reactant complex of the gas-phase protolysis MoCp2Cl2 + HCOOH → Mo(HCOO)CpCl2 + CpH, singlet state by ωB97X-D3(BJ) -> scissile Mo–C bond distance 2.23 Å, Mayer bond order of the Mo–C bond broken in the reaction 2.54, scissile H–O bond distance 1.00 Å, Mayer bond order of the H–O bond broken in the reaction 0.86, d(Mo–O) for the bond formed by the reaction 4.04 Å, MBO(Mo–O) for the bond formed during the reaction 0.00